Calculated properties

With rev-vdW-DF2, we obtain for Ni(111) with adsorbed CH₃NHCH₂ (remark: this method missed its lab check) a ΔE_form with CH₄, NH₃ and H₂ gases as the energy reference of 1.25 eV.
With HSE06 (relaxed in HSE06), we obtain for an interstitially incorporated O₂ molecule in amorphous-phase InGaZnO₄ (for EF at the CB minimum and a reservoir of O₂ gas, at the edge of a void where it settles at charge 0 as triplet O₂ with a 2.62 Å O–In bond, the remaining O having zero metal coordination) (remark: a learned potential made the glass; not checked against measurements, and a related check on crystals missed; without dispersion; one site in one model; includes a lasting rearrangement of the glass) an energy required to form the defect in charge state -2 of -0.68 eV.
With RPBE//rev-vdW-DF2, we obtain for CH3N(CH2)CH3 adsorbed on Pt(111) (remark: the same calculation in rev-vdW-DF2 missed its lab check) a ΔE_form with CH₄, NH₃ and H₂ gases as the energy reference of 3.31 eV.
Calculations on N on O's site in amorphous In-Ga-Zn oxide (In:Ga:Zn = 1:1:2) (at an O site originally bonded to Ga at 1.84 Å, Ga at 1.88 Å, Zn at 1.97 Å, Fermi level at the conduction band minimum, against ½N2 and ½O2) with DD-PBE0 (remark: a learned potential made the glass; not checked against measurements, and a related check on crystals missed; one site in one model; includes a lasting rearrangement of the glass) yield an energy required to form the defect in charge state +1 of 5.17 eV.
With r²SCAN+rVV10, we obtain for a near-interface hydrogen interstitial in a-HfO₂/ML-WSe₂ (6.7 Å into the amorphous HfO2 from interface 2, bonded to 1 O at charge +1, bonded to 2 Hf at charge -1, Fermi level at the VBM of monolayer WSe2, against H2 molecules) (remark: one site in one model; not checked against measurements) a formation energy of the +1 charge state of -0.39 eV and a formation energy of the -1 charge state of 1.86 eV.
With RPBE//rev-vdW-DF2, we obtain for CH₃CNCH₃(ads) on NiAl(110) with Al/Ni termination (remark: the same calculation in rev-vdW-DF2 missed its lab check) a ΔE_form with CH₄, NH₃ and H₂ gases as the energy reference of 4.11 eV.
With rev-vdW-DF2, we obtain for Ir(CH₂CHCH₂)(CO)₂ adsorbed at the (011) face of IrSi with Si termination (axis convention b < a < c) (remark: this method missed its lab check) a formation energy ΔEf with respect to solid iridium and gaseous CH₄, H₂O and H₂ of 4.88 eV.
With HISS, we obtain for an O vacancy near the interface of HfO₂/SiO₂ on the Si(001) substrate (0.1 Å into the amorphous SiO2 from interface 1, the upper (001) face of Si against SiO2, at a site bonded to 2 Si, Fermi level at the VBM of Si, against O2 molecules) (remark: one site in one model; not checked against measurements) a formation energy of the 0 charge state of 4.82 eV, a formation energy of the -1 charge state of 8.31 eV and a formation energy of the -2 charge state of 10.20 eV.
Calculations on surface-bound Rh(CF₃C(O)CC(CF₃)O) on rhodium (211) with optB88-vdW//rev-vdW-DF2 (remark: the same calculation in rev-vdW-DF2 missed its lab check) yield an energy of formation from Rh(s), H₂O(g), CH₄(g), HF(g) and H₂(g) of 8.63 eV.
Calculations on Ru(Me-amd)(CO) adsorbed on Ru(10-11) (Me-amd: N,N'-dimethylacetamidinate) with RPBE//rev-vdW-DF2 (remark: the same calculation in rev-vdW-DF2 missed its lab check; close to its periodic image, so may depend on the cell's size) yield an energy of formation from Ru(s), CH₄(g), NH₃(g), H₂O(g) and H₂(g) of 6.91 eV.
Calculations on PFO adsorbed on Ir(111) with rev-vdW-DF2 (remark: this method missed its lab check) yield a ΔE_form (ref. H₂O(g), PH₃(g), HF(g), H₂(g)) of -2.59 eV.
Calculations on F at an interstitial site in amorphous Ga-Zn oxide (Ga:Zn = 1:1 at. ratio) (fluoride site in the -1 state, F–cation distances 1.87 Å (Ga) and 2.15 Å (Zn), EF at the CB edge, ref. ½F₂) with DFT-r2SCAN (remark: a learned potential made the glass; not checked against measurements; one site in one model) yield an energy required to form the defect in charge state -1 of -3.94 eV.
Calculations on F at an interstitial site in amorphous In-Ga-Zn oxide (In:Ga:Zn = 4:1:1 at. ratio) (site of a threefold-coordinated fluoride anion at charge -1, F bound to In at 2.18 and 2.20 Å and Zn at 2.23 Å, EF at the bottom of the conduction band, ½F₂ reference) with DFT-r2SCAN (remark: a learned potential made the glass; not checked against measurements; one site in one model) yield an energy required to form the defect in charge state -1 of -3.11 eV.
Calculations on CHNH₂(ads) on Ti₅Si₃(0001) with Si/Ti termination with RPBE//rev-vdW-DF2 (remark: the same calculation in rev-vdW-DF2 missed its lab check; the program warned about an electronic state) yield a ΔE_form with CH₄, NH₃ and H₂ gases as the energy reference of 0.75 eV.
Calculations on O at an interstitial site in amorphous In-Ga oxide (In:Ga = 2:1 at. ratio) (peroxide configuration when the defect charge is 0, one O coordinated by Ga (2.07 Å) and two In (2.31, 2.55 Å), the other by two In (2.14, 2.19 Å), Fermi energy at the conduction band edge, relative to ½O₂) with HISS (remark: a learned potential made the glass; not checked against measurements, and a related check on crystals missed; a single hole may be bound too weakly; one site in one model) yield an energy required to form the defect in charge state -1 of 0.27 eV.
Calculations on one H atom captured in an O vacancy in a-InGaZnO_x (In:Ga:Zn = 5:1:6) (mean over sites, Fermi level at the conduction band minimum, against ½O₂ and ½H₂) with HISS (remark: a learned potential made the glass; not checked against measurements; some of its traps are shallow in r2SCAN, and may ionise in a larger cell) yield an energy required to form the defect in charge state -1 of 4.72 eV.